Calculated properties

Within r²SCAN, Ca2Rh5ZnB2 (P4/mbm) is found to have a ρλ product along the least favorable axis of 29.2 ×10⁻¹⁶ Ω m².
Sc6SnGe2S3 (C2/m) was studied in r²SCAN, where its imaginary part of the interband dielectric function at 3 eV equals 9.5 and its imaginary part of the interband dielectric function at 5 eV equals 7.8.
Sr6InRu2O12 (C2/m) was studied in r²SCAN, where its log-log slope of magnetic moment versus volume equals 0.08 and its bulk modulus (K) equals 123 GPa.
Within r²SCAN, Ca2CuAu4Ga3 (P-4m2) is found to have a spectral reflectance R(λ) at 450 nm of 62 %, a spectral reflectance R(λ) at 550 nm of 68 %, a spectral reflectance R(λ) at 633 nm of 71 % and a spectral reflectance R(λ) at 650 nm of 71 %.
Within r²SCAN, NiInIO6 (P4_2nm) is found to have a magnetic moment per atom of 0.00 μB/atom.
Within r²SCAN, K3LuB24 (Amm2) is found to have a color coordinate L* of 52, a CIE a* of -3, a b* coordinate in CIELAB colour space of -8 and a C* value in CIELAB color space of 8.
Re2SCl12 (P2_1/m) was studied in r²SCAN+rVV10, where its me* (DOS) equals 12 m_0, its Nc at 300 K equals 1e+21 cm⁻³, its splitting between the lowest CB and the next like-spin CB equals 0.03 eV, its valence-band hole effective mass equals 49 m_0, its hole DOS effective mass equals 21 m_0 and its effective density of states in the valence band at 300 K equals 2.4e+21 cm⁻³.
Within r²SCAN, Ti8Ru3Pd (P4/mmm) is found to have a formation energy of -0.53 eV/atom.
Within r²SCAN, Y2InAl2 (P4/mbm) is found to have an unscreened plasma frequency of 3.17 eV, a Fermi-surface rms average of vF of 4.10 ×10⁵ m/s, a bulk resistivity × electron mean free path of 21.4 ×10⁻¹⁶ Ω m², a minimum unscreened plasma frequency of 2.91 eV, a highest plasma frequency ωp in any direction of 3.30 eV and a best-axis ρλ of 20.6 ×10⁻¹⁶ Ω m².
Ti2NbIn2 (C2/m) was studied in r²SCAN, where its Fermi-level DOS projected onto Ti 3d orbitals (per eV per Ti atom) equals 1.05, its Fermi-level DOS projected onto Nb 4d orbitals (per eV per Nb atom) equals 0.69, its Fermi-level DOS projected onto In 5s orbitals (per eV per In atom) equals 0.036 and its Fermi-level DOS projected onto In 5p orbitals (per eV per In atom) equals 0.28.
Within r²SCAN, SrRhPuO6 (P-31c) is found to have an energy separation to the next valence band of the same spin of 0.00 eV.
Within r²SCAN+rVV10, CuTiPS5 (P-1) is found to have a mean Bader effective charge QB of Cu of 0.53 e, a mean Bader effective charge QB of Ti of 1.81 e, a mean Bader effective charge QB of P of 1.60 e and a mean Bader effective charge QB of S of -0.79 e.
Within HSE, Cs2AcF6 (P-62m) is found to have a calculated electronic band gap of 0.00 eV.
Within r²SCAN, Sc5CoAu2 (Pbam) is found to have a Fermi-level DOS projected onto Sc 3d orbitals (per eV per Sc atom) of 0.68, a Fermi-level DOS projected onto Co 3d orbitals (per eV per Co atom) of 0.17 and a Fermi-level DOS projected onto Au 5d orbitals (per eV per Au atom) of 0.047.
Within r²SCAN+rVV10, Tl2MnHf2Se6 (C2/m) is found to have a me* (DOS) of 2.9 m_0, a Nc at 300 K of 1.2e+20 cm⁻³, a splitting between the lowest CB and the next like-spin CB of 0.01 eV, a valence-band hole effective mass of 0.66 m_0, a hole DOS effective mass of 1.6 m_0 and an effective density of states in the valence band at 300 K of 4.9e+19 cm⁻³.
Within r²SCAN, La4Cu3Zn (Pmm2) is found to have an imaginary part of the interband dielectric function at 0.5 eV of 54, an imaginary part of the interband dielectric function at 0.75 eV of 44, an imaginary part of the interband dielectric function at 1 eV of 43, an imaginary part of the interband dielectric function at 1.25 eV of 35, an imaginary part of the interband dielectric function at 1.5 eV of 30 and an imaginary part of the interband dielectric function at 2 eV of 20.